crystal	symmetry	system	functional	remark	formation energy E_f [eV]
YCuMnGe2	I-4m2	neutral Ge vacancy, 25-atom cell, from the pure elements	HSE06	doubtful: it includes the strain energy of another functional's geometry	1.07
Ni6CoMn	C2/m	Co_Mn^×, 32-atom supercell, referenced to the pure elements	HSE06	doubtful: it includes the strain energy of another functional's geometry	0.20
AlMn2Mo	Fm-3m	Mo_Mn^×, 32-atom supercell, referenced to the pure elements	PET-OMat-S (machine-learned potential)	-	0.94
Al3Ni2Ce	P6/mmm	V_Ce^×, 36-atom supercell, referenced to the pure elements	SevenNet-l3i5 (machine-learned potential)	-	3.86
Ga4InAs5	Cm	V_As^× (site 3 of 5), 30-atom supercell, referenced to the pure elements	PBEsol	doubtful	2.94
ZrHf4S8Te2	P3m1	V_Te^× (next to 3 Zr), 45-atom supercell, referenced to the pure elements	PET-OMAD-S (machine-learned potential)	doubtful: it includes the strain energy of another functional's geometry	1.75
Ni2AuIn2	P3m1	neutral Au vacancy (11-fold site), 30-atom cell, from the pure elements	r2SCAN	-	1.71
HfWTi2O8	C2	neutral Hf interstitial, 36-atom cell, from the pure elements	r2SCAN+D3(BJ)	-	-0.34
Al4PdPt3Sr2	P-4m2	Pt_Al^× (site 2 of 3), 30-atom supercell, referenced to the pure elements	r2SCAN	-	0.70
Zn2Hg2S3Se	Pm	V_S^× (site 2 of 3), 32-atom supercell, referenced to the pure elements	r2SCAN+D3(BJ)-ATM	doubtful: it includes the strain energy of another functional's geometry	2.36
MnAg2GeS4	I-4	Cu_i^×, 32-atom supercell, referenced to the pure elements	PBEsol	-	1.11
TaW2VS8	P3m1	Vac_S^× (site 2 of 8), 36-atom supercell, referenced to the pure elements	PET-OMat-S (machine-learned potential)	doubtful: it includes the strain energy of another functional's geometry	1.38